Simulation summary

[HSE06 ΔSCF on r2SCAN+rVV10 geometries] GaN(10-10), with one F on each top Ga and one H on each top N, Cl atom (in Cl2MoO2; bonded to Mo; one of 2 alike) of reacted MoO2Cl2 (turned into Cl2FMoO2 (with F from the slab, on F and Ga)), coverage 1.01 per nm² (remark: not checked against measurements; other products may be lower): Cl 2p3/2 binding energy minus that of Cl bonded to Mo in gaseous MoO2Cl2 = -1.95 eV
[RPBE//r2SCAN+rVV10] SrF2 (111), ligand transfer F* + Sn(acac)2 → acac* + SnF(acac), which hands acac to a top Sr atom (originally bonded to 7 F), 1.29 nm² cell (remark: not checked against measurements): adsorption energy of the reactant in the initial state, negative when bound = 0.55 eV, energy of the separated products relative to the separated reactants = 0.63 eV
[HSE06] wurtzite OZn, manganese-on-zinc substitution, charge 0, spin 5/2, about C3v symmetry, nucleus: O with 4 Zn at 1.97 to 1.98 Å, 4.97 Å from the atom with the most spin, mean of 9 alike: isotropic ¹⁷O HFCC = -0.41 MHz, anisotropic ¹⁷O hyperfine coupling constant b (A∥ = a + 2b) = -0.11 MHz, quadrupolar coupling constant χ of oxygen-17 = -0.11 MHz, spin density integrated over the atom's Voronoi cell = 0.001 electrons, net p-electron spin within the atom's projector augmented-wave sphere = 0.001 electrons
[RPBE] near-interfacial V_O in Si0.75Ge0.25(001)/SiO2/HfO2 (Si0.75Ge0.25 pseudomorphic to Si), 2.6 Å into the amorphous SiO2 from interface 1, the upper (001) face of Si0.75Ge0.25 against SiO2, total charge 0, reaction: among the atoms of Si-Si + a free H atom, a step that breaks Si-H and forms Si-Si and Si-H (remark: one path at one site in one model; the start was held apart, and is no minimum; not checked against measurements): energy of the initial state relative to the neutral site alone and an isolated H atom = -0.38 eV
[ωB97M-V/SMD//B3LYP-D4] transition state 2 of the aqueous-phase Ga(OH)2(H2O)-SbH2 + HBr reaction (Ga–Sb scission, cluster model of GaSb), 3 further explicit waters, etchant at 1 mol/L, its parts already together, a path on which the metal first binds the new group; at this point: H transfer: Wiberg bond index of the Ga–Sb bond to the leaving group = 0.81, IAO partial charge of the central Ga = 0.87 e, IAO atomic charge on the departing Sb atom = 0.44 e
[r2SCAN+rVV10//rev-vdW-DF2] the reaction cyclo[C(CHO)CHCHCHCH]* + O* → cyclo[C(CO)CHCHCHCH]* + OH* on Ir(100) (remark: not checked against measurements): reaction energy for separately adsorbed reactants and products = -0.21 eV
[harmonic transition-state theory on RPBE//rev-vdW-DF2] Si2H6* + F* → SiH3SiH2* + HF* on Mo(321) predosed to 10.8 F per nm², 1.11 nm² cell (remark: an adsorbed state may be short-lived; the barrier may be far too high, as the path may not begin at the reactant's lowest pose): log10 of the reverse rate coefficient in s⁻¹ per surface site at 300 °C, for unit coverages of the reacting species = -1.3
[r2SCAN+rVV10] Ge(111) capped by a monolayer of Br, one on each topmost Ge, etch step F2(g) → 2 F (together on the site's own Ge), with the surface's Ge-Ge (the named bond) and Ge-Ge (the named bond) parted, which frees GeBr2F2 (the first reaction of F2 near the Ge-Ge back bond of (*Ge)2GeBr2; once the site has reacted with 1 Br2), 1.25 nm² cell (remark: not checked against measurements; an adsorbed atom starts beneath the surface; includes the strain of a crowded layer): reaction energy ΔEr from the isolated reactants to the product = -8.36 eV
[r²SCAN] Ru (P6_3/mmc), sulfur in an interstitial position, most stable site, S next to 6 Ru, S taken from S2 gas (remark: not checked against measurements; the small cell strains the interstitial, raising its energy): dissolution energy neglecting zero-point vibrations = 3.37 eV, ZPE-corrected solution energy = 3.43 eV
[HSE06 on r2SCAN geometries] AlN (P6_3mc), Mg interstitial at a perfect basal screw dislocation, Burgers vector 1/3⟨11-20⟩, line along ⟨11-20⟩, core structure: shuffle set, in the middle of a six-membered ring, one defect per 12.4 Å of line (remark: the same calculation in r2SCAN missed its lab check in Si; the core shifts or is rebuilt, so it depends on the defects' spacing): segregation energy to the dislocation with EF at VBM + 0.27 eV, sign chosen so that positive means attraction = 1.47 eV, segregation energy to the dislocation with EF at VBM + 5.28 eV, sign chosen so that positive means attraction = 6.37 eV
[r²SCAN] amorphous In-Ga-Zn oxide (In:Ga:Zn = 3:2:1), Zn atom (bonded to 4 O; 3.39 Å from the defect) at interstitial H (charge -1; as H on metal; nearest metals In at 1.8 Å, Ga at 2.0 Å, Zn at 2.0 Å, Ga at 2.8 Å and Ga at 3.1 Å) (remark: not checked against measurements; a learned potential made the glass; usually not the lowest form at this charge; without the cell's charged background, about 0.2 eV higher per unit of positive charge; with the core hole its sign may differ): initial-state Zn 1s core-level binding energy shift relative to the Zn average in the defect-free film = 0.44 eV, change in the atom's initial-state Zn 1s binding energy on introducing the defect = 0.23 eV
[r2SCAN+rVV10] ordered GeSe0.25S0.75 (P-1), copper-on-germanium substitution, an ordered alloy, on the 2i site with 2 S + 1 Se neighbours at a mean 2.48 Å: nearest-neighbour distance dNN of Cu (neighbour: S), charge 0 = 2.20 angstrom, displacement of Cu from the lattice site in charge state 0 = 0.72 angstrom, nearest-neighbour distance dNN of Cu (neighbour: S), charge -1 = 2.21 angstrom, displacement of Cu from the lattice site in charge state -1 = 0.91 angstrom, nearest-neighbour distance dNN of Cu (neighbour: S), charge -3 = 2.40 angstrom, displacement of Cu from the lattice site in charge state -3 = 0.09 angstrom
[PBEsol] BaO3Sn (Pm-3m), cubic perovskite structure, in tension along [111], other stresses relaxed (remark: not checked against measurements; in r2SCAN an instability sets in before the peak): engineering strain at the peak of the tensile stress–strain curve = 32.5 %
[HSE06 on r2SCAN+rVV10 geometries] t-phase Hf0.5Zr0.5O2 (P42/nmc) with 6.25% Mg (cation-site basis) and 3.12% compensating O vacancies (O-site basis), clamped to the polar phase's (001) plane at 0% biaxial strain, in its own lowest orientation, one quasi-random Hf15Zr15Mg2O62 cell (remark: the same calculation in r2SCAN+rVV10 missed its lab check): energy difference from the polar Pca2_1 film, E − E_film(Pca2_1) = 10.2 meV per formula unit
[r2SCAN ΔSCF on r2SCAN+rVV10 geometries] Si(100)-(2×1), with one H on each dimer atom, V atom (in C6H18N3V; bonded to 3 N, and to Si of the surface) of the adsorbed product of the step Si-H* + V(NMe2)4 → Si-V(NMe2)3* + HNMe2, coverage 0.85 per nm² (remark: not checked against measurements; the product may have lower forms; about the mean of a spin-split line; less sure for a transition metal in a compound): V 2p3/2 BE relative to that of V coordinated to O and 3 Cl in VOCl3 vapor = -6.00 eV, V 2p3/2 initial-state CLS relative to the V bonded to O and 3 Cl in the free VOCl3 molecule = -3.64 eV, screening-induced part of the V 2p3/2 core-level shift relative to the V bonded to O and 3 Cl in free VOCl3 molecules = -2.36 eV
[transition-state theory on PBEsol with r2SCAN+rVV10's prefactor] single Os adatom on monolayer MoTe2 (remark: the same calculation in r2SCAN+rVV10 missed its lab check on barriers; the adatom is metastable, as it's lower once it enters or rearranges the surface): per-path rate constant for hopping in the lowest-barrier direction at 25 °C = 1.1e-13 s⁻¹, per-path rate constant for hopping in the lowest-barrier direction at 100 °C = 1.7e-08 s⁻¹, per-path rate constant for hopping in the lowest-barrier direction at 250 °C = 0.014 s⁻¹, per-path rate constant for hopping in the lowest-barrier direction at 400 °C = 26 s⁻¹
[binary-encounter-Bethe (BEB) theory on G0W0 levels//ωB97X-D3(BJ)] gaseous SF5, name: sulfur pentafluoride (remark: not checked against measurements): electron energy at the peak of the ionisation cross section = 118 eV
[LAK ΔSCF on r2SCAN geometries] amorphous GaZnO_x (Ga/Zn = 1/1), Zn atom (with a share of the trapped electrons; neighbours O at 1.93, 2.10 and 2.25 Å; nearest metal Ga at 2.35 Å; 5.42 Å from the defect) at interstitial H (charge -1; as a hydroxyl; nearest metals Zn at 2.5 Å, Ga at 2.6 Å, Ga at 2.6 Å, Zn at 2.7 Å and Zn at 2.9 Å) (remark: not checked against measurements; a learned potential made the glass; metals trap two of the electrons; without the cell's charged background, about 0.2 eV higher per unit of positive charge): EB(Zn 2p) − ⟨EB(Zn 2p, defect-free film)⟩ = 0.01 eV
[PBEsol ΔSCF on r2SCAN+rVV10 geometries] clean Al(111), C atom (bonded to H and 2 C; one of 3 alike) of intact adsorbed pyridine, coverage 0.91 per nm² (remark: not checked against measurements; a charge-transfer final state, so the main line may lie higher): core-level C 1s binding-energy shift (relative to C bonded to H and 2 C in gaseous pyridine, a mean over 3 such atoms, after adding the adsorbate-free surface's work function) = -1.72 eV
[r2SCAN+rVV10] wurtzite Zn0.67Mg0.33O:Ge with 4.17% cation-site substitution and 4.17% of cation sites vacant for charge compensation, stress-free, one quasi-random Zn28Mg16Ge2O48 cell, single domain (remark: not checked against measurements): piezoelectric tensor component e33 = 1.59 C m⁻², piezoelectric tensor component e31 = -0.56 C m⁻², piezoelectric tensor component e15 = -0.43 C m⁻², e31,f = -1.51 C m⁻²
[r2SCAN+rVV10 on rev-vdW-DF2 geometries] bare monoclinic ZrO2(-111), ordered monolayer of the carboxylic acid C12H24O3 (R-COOH → RCOO* + H*, R = 11-hydroxyundecyl, H* on a surface anion), 2.25 molecules per nm², 1 per cell (remark: this kind of calculation missed its lab check; such changes were mostly too negative): change in work function after coating, taken as the vacuum-level step with band bending neglected = -1.99 eV
[RPBE] Si at the coincidence interface of Cu(111) with Al-terminated wurtzite AlN(0001), one solute atom per 0.72 nm², matched at 13:9 surface cells, rotated by 13.9°, AlN strained by -2.2% and -2.2% (remark: the same calculation in r2SCAN missed its lab check; an idealized interface, with no sites tried inside the AlN; the conductor would break within itself first): ΔW_sep per solute atom (Rice-Wang), solute on the Cu fracture surface, negative for embrittlement = -0.04 eV
[r2SCAN-D4/SMD//B3LYP-D4] the aqueous oxidation of the Si-H bond of SiH2(OH)-H by H2O2, 3 further explicit waters, etchant at 1 mol/L, an alternative to the lowest path found, multistep oxidation (remark: this method missed its lab check): Gibbs free energy barrier at 25 °C (largest rise from the reactants or any preceding minimum) = 70.5 kJ mol⁻¹
[r2SCAN ΔSCF on r2SCAN+rVV10 geometries] a-HfO2 with OH coverage of 6.7 nm⁻², F atom (bonded to Ti; accepting an H bond from O; one of 3 alike) of intact adsorbed TiF4, coverage 0.84 per nm² (remark: not checked against measurements; one small patch, and a learned potential made the glass; partly dissociated, with a bond stretched by over 18%; a bond of the surface opens): F 1s binding energy minus that of F bonded to Ti in gaseous TiF4 = -3.37 eV, initial-state contribution to the F 1s core-level shift relative to F bonded to Ti in gas-phase TiF4 = -1.98 eV, final-state relaxation contribution to the F 1s chemical shift from fluorine bonded to titanium in the free TiF4 molecule = -1.39 eV
[optB88-vdW//rev-vdW-DF2] CHCCHC adsorbed on the Rh(100) surface (remark: the same calculation in rev-vdW-DF2 missed its lab check): formation energy referenced to gas-phase CH4 and H2 = 3.97 eV
[B3LYP-D4/C-PCM] first intermediate in the aqueous cleavage of the Si-Si bond of SiF3-Si(GeH3)3 (a cluster model of SiGe) by water, 3 further explicit waters, in pure water, associative path; at this point: adduct: Si–Si distance to the leaving group = 2.345 angstrom, interatomic distance between Si and O in the new bond = 1.694 angstrom, angle between the newly formed bond and the leaving-group bond = 123 degrees
[r2SCAN+rVV10] free-standing Hf0.5Zr0.5O2 slab (parent phase: polar orthorhombic Pca21, orientation: (111), cation layers: 5), polar axis c, Hf and Zr in alternate planes, with 4 HF taken up on each face per 45 Å² cell (remark: not checked against measurements): cation interlayer relaxation Δd_1,2 vs. bulk (counted from the P+ surface) = 3.2 %, cation interlayer relaxation Δd_2,3 vs. bulk (counted from the P+ surface) = 0.2 %, cation interlayer relaxation Δd_4,5 vs. bulk (counted from the P+ surface) = 0.1 %
[HSE06 on r2SCAN geometries] amorphous InGaZnO4 quenched at 3 K/ps, O atom (bonded to 2 In, 1 Ga and 1 Zn; 3.84 Å from the defect) at an O vacancy holding one H (charge -1; as H on metal; the missing O was bonded to 1 In, 1 Ga and 2 Zn; nearest metals Zn at 1.3 Å, Ga at 1.9 Å, Zn at 1.9 Å, In at 2.6 Å and Ga at 3.2 Å) (remark: such values missed their lab check; a learned potential made the glass; it may ionize in a larger cell; metals trap two of the electrons, and in HSE06 such forms are almost never as stable as charge +1): ¹⁷O quadrupolar coupling constant C_Q = -2.25 MHz
[HSE06] regular Si-Si bond with an added N atom near the Si4O5N2/Si(001) interface, 0.1 Å into the amorphous Si4O5N2 from interface 2 (remark: one site in one model; a lower state of another sort isn't counted; the defect moves or rebonds away from this site; not checked against measurements): E_bind (isolated N atom reference, EF = E_VBM(Si), > 0 if bound) = 5.95 eV, binding energy Eb with respect to a free N atom (EF at the Si CBM, Eb > 0 if bound) = 6.20 eV
[ωB97M-V/C-PCM//B3LYP-D4] the aqueous cleavage of the B-O bond of B(OH)2-OSi(OH)3 (a cluster model of borosilicate glass) by OH⁻, 1 further explicit water, etchant at 1 mol/L, associative path (remark: this method missed its lab check; the change with temperature is unreliable; with so few waters the barrier may be far off): log₁₀(k_TST/s⁻¹) per bond (80 °C, [etchant] = 1 M) = 5.3
[LAK on r2SCAN geometries] amorphous In-Ga-Zn-O (In:Ga:Zn = 1:2:1), O atom (bonded to 1 In and 2 Ga; 2.71 Å from the defect) at an O vacancy (charge +2; the missing O was bonded to 2 In, 1 Ga and 1 Zn; nearest metals In at 2.3 Å, In at 2.5 Å, Ga at 2.5 Å, Zn at 2.5 Å and In at 3.3 Å) (remark: such values missed their lab check; a learned potential made the glass): ¹⁷O quadrupolar coupling constant C_Q = 5.22 MHz
[r2SCAN+rVV10 on r2SCAN geometries] CdTe (F-43m), decohesion between adjacent (100) planes, with a stepped cut in a cell of 6.55 × 6.55 Å (remark: not checked against measurements; the clean faces are a reconstruction, which may need heat to form; may depend on the slab's thickness): relaxed W_sep (two-surface total, lowest-energy r2SCAN geometry found) = 0.885 J/m2